{"compound": "single Mo atom adsorbed on Cu(110)", "method": "r2SCAN+rVV10", "remark": "the adatom is metastable, as it's lower once it enters or rearranges the surface; functionals disagree on its spin", "distance to the nearest Cu atom (at its lowest site) [Å]": 2.60, "height above the clean surface's outermost atom (at its lowest site) [Å]": 1.41, "Bader charge (at its lowest site) [e]": 0.40, "magnitude of its Hirshfeld spin moment (at its lowest site) [μB]": 3.74}